DFT results

EuH2 (europium(II) hydride) (Pnma) / mBEEF / largest local spin magnetic moment μ_spin: 6.715 μB
Ba2InSr (P1), La incorporated on the Ba sublattice (11-fold site), 1-in-16 replacement / PET-MAD-S 1.6 (machine-learned potential) / ΔE_sub: 0.2 eV
In2SSe2, two-dimensional (2D) nanosheet / HISS / calculated widest gap in the density of states around E_F: 2.827 eV / calculated E_gap (HOMO-LUMO): 2.827 eV
Au2RhY (I-4m2), (1 0 0) facet, 10.4 Å thick layer / LDA (remark: doubtful: it includes the strain energy of another functional's geometry) / specific surface energy: 1.9 J m-2
Al3As2Ga5Sb6 (Pm), neutral Sb-on-Ga antisite (site 5 of 5), 32-site supercell / LDA / calculated E_gap (HOMO-LUMO): 0.000 eV
La6InSn2 (P-62m), (10-10) surface, 15.0 Å film / r²SCAN / mean nearest-neighbour (NN) spacing: 3.253 angstrom / distance between the top and bottom atomic planes of the slab: 13.04 angstrom / minimum interatomic distance: 3.168 angstrom
hcp ruthenium (P63/mmc), Ag substitutional, doped with 6.25% silver / GGA-PBEsol / density of states within about 0.4 eV of the Fermi energy: 0.915 states/eV per atom
ordered WS0.25Te1.75 (P3m1), neutral S-on-Te antisite (site 1 of 7), 36-site supercell / HSE / calculated widest gap in the density of states around E_F: 0.413 eV / calculated E_gap (HOMO-LUMO): 0.413 eV
HfSSe3Ti (Pm), two-dimensional (2D) nanosheet, thickness of 3 layers / HSE06+D3(BJ) / calculated lowest direct band-gap energy E_dir: 0.653 eV
Cd3S3Te2Zn2 (Cm), (0 1 0) facet, 4.2 Å thick layer / HISS / calculated band gap: 3.5 eV
RbCaCl3 (rubidium calcium chloride) (P4/mbm) / GGA-PBEsol / formation energy from the elements: -2.3 eV atom⁻¹
CuPt7 (Fm-3m), Ag incorporated on the Pt sublattice (next to 12 Pt), 1-in-28 replacement / HSE / density of states within about 0.4 eV of the Fermi energy: 0.800 states/eV per atom
SnGe6Si (Amm2), neutral Ge-on-Si antisite, 32-atom cell, from the pure elements / GGA-PBEsol / formation energy: -0.1 eV
BaSO4 (barium sulfate) (Pnma), (0 0 1) facet, 10.7 Å thick layer / r²SCAN+D3(BJ) / ionization energy: 6.9 eV
Heusler Au2InTh, (1 1 0) facet, 12.5 Å thick layer / rev-vdW-DF2 (remark: doubtful: it includes the strain energy of another functional's geometry) / specific surface energy: 1.2 J m-2
Al2Ga2NP3 (R3m), (11-20) facet, 5.5 Å thick layer / r²SCAN / calculated lowest direct band-gap energy E_dir: 1.014 eV
CuHfTi (P4/nmm), (1 1 0) facet, 6.5 Å thick layer / r²SCAN / specific surface energy: 2.1 J m-2
AgPt4 (R-3m), neutral Pt monovacancy (next to 3 Ag and 9 Pt), 35-site supercell / HSE / density of states within about 0.4 eV of the Fermi energy: 0.840 states/eV per atom
Au6Cu5 (Immm), (0 0 1) facet, 17.8 Å thick layer / BEEF-vdW / work function φ: 5.1 eV
Au4Ge2HgS8Zn (Pm) / PET-OMAD-S (machine-learned potential) (remark: doubtful: the cell and its end members may not have kept one structure) / ΔE_mix vs. Pmn21 Au2HgGeS4 and Pmn21 Au2ZnGeS4: 2.843 meV atom⁻¹
MnO8Pt3 (R-3m) / r²SCAN (remark: not the ground state) / largest local spin magnetic moment μ_spin: 2.981 μB
C3NbTaW2 (R3m), neutral W-on-Nb antisite, supercell size: 28 atoms, reference: pure elements / BEEF-vdW (remark: doubtful: it includes the strain energy of another functional's geometry) / formation energy: 0.9 eV
MnPd2Ga (I4/mmm), (100) surface, 4.0 Å film / r²SCAN / mean nearest-neighbour (NN) spacing: 2.572 angstrom / distance between the top and bottom atomic planes of the slab: 2.318 angstrom / minimum interatomic distance: 2.556 angstrom
Bi3Br2NaO4 (Amm2), (1 1 0) facet, 5.9 Å thick layer / r²SCAN+D4 (remark: doubtful: it includes the strain energy of another functional's geometry) / specific surface energy: 0.7 J m-2
CaSnTeO6 (P312) / MACE-MPA-0+D3(BJ) (machine-learned potential) / second-order elastic constant C44: 46.77 GPa / Poisson's ratio (Voigt–Reuss–Hill average): 0.284 / aggregate compressional wave velocity V_P: 5.813 km/s / transverse elastic wave velocity in the polycrystal: 3.194 km/s / elastic Debye temperature θ_D: 443.7 K
Au6InMg (P-6m2), neutral Au monovacancy (site 2 of 2), supercell size: 24 atoms, reference: pure elements / GGA-PBEsol / formation energy: 0.6 eV
C4Nb2TaW (R3m), (11-20) facet, 4.7 Å thick layer / HSEsol / density of states within about 0.2 eV of the Fermi energy: 0.426 states/eV per atom
Ba3Cu2Pt7 (R-3m), neutral Ba monovacancy (20-fold site), supercell size: 36 atoms, reference: pure elements / PET-MAD-S 1.6 (machine-learned potential) / formation energy: 4.1 eV
AuBa4Rh2Zn (P-6m2), neutral Zn-on-Au antisite, supercell size: 32 atoms, reference: pure elements / r²SCAN+SOC / formation energy: 0.2 eV
CdCs2F6Ni (Fm-3m) / MACE-MPA-0 (machine-learned potential) (remark: not the ground state) / G_VRH: 31.35 GPa / Hill-averaged Young's modulus: 79.00 GPa / second-order elastic constant C11: 91.43 GPa / second-order elastic constant C12: 36.57 GPa / second-order elastic constant C44: 34.27 GPa / highest Gamma-point phonon wavenumber of the calculated cell: 418.1 1/cm
CaGaLaSi (Amm2) / LDA / density of states within about 0.4 eV of the Fermi energy: 0.548 states/eV per atom
Al5IrTi (P4/mmm) / GGA-PBEsol / density of states within about 0.4 eV of the Fermi energy: 0.443 states/eV per atom